Calculated properties

amorphous SiO2 surface with 4.1 OH nm⁻², etch step (*O)2Si(OH)2 + H2O(g) + H2O(g) → (*O)Si(OH)3 + *OH + H2O(g) (H2O breaking the Si-O back bond, with a second H2O as the proton's relay), at a site where one Si atom starts bonded to O at 1.60, O at 1.63, O at 1.64, O at 1.64 Å, 1.45 nm² cell by HSE06-D3(BJ)//r2SCAN+rVV10 (remark: not checked against measurements; a better way to the gas may need less; one patch of a glass that a learned potential made; one site of one small amorphous model; the surface is metastable, as it has a lower form) → E_des of the gaseous product 0.70 eV